Simulation summary

1. La2Rh4GaAs3 (#21), Ni at the Rh position (site 2 of 3), 1-in-12 replacement: r²SCAN density of states within about 0.4 eV of the Fermi level 0.607 states/eV per atom
2. Au8CuSn2 (Immm), neutral Au vacancy (10-fold site), 33-atom cell: HSE06 density of states within about 0.4 eV of the Fermi level 0.270 states/eV per atom
3. Ni3AgC (#221): PBEsol density of states within about 0.4 eV of the Fermi level 0.767 states/eV per atom, spin polarisation near the Fermi level -5.19 %, largest spin moment on one atom 0.184 μB
4. keithconnite (Pd20Te7), Sn at the Pd position (site 1 of 4), 1-in-20 replacement: r²SCAN density of states within about 0.4 eV of the Fermi level 0.468 states/eV per atom
5. La2Au3GaAl4 (#115), neutral Al-on-La antisite defect, 30-atom supercell: HSE06 density of states within about 0.4 eV of the Fermi level 0.353 states/eV per atom
6. CoPt6Sn (P4/mmm), neutral Co-on-Sn antisite, 32-atom cell: PBEsol density of states within about 0.4 eV of the Fermi level 1.118 states/eV per atom, spin polarisation near the Fermi level -7.81 %, largest spin moment on one atom 2.171 μB
7. Ti5Se4 (#87): HISS density of states within about 0.4 eV of the Fermi level 0.484 states/eV per atom
8. Co2Ga2Ge (#164), Sn at the Ga position, 1-in-12 replacement: r²SCAN density of states within about 0.4 eV of the Fermi level 0.589 states/eV per atom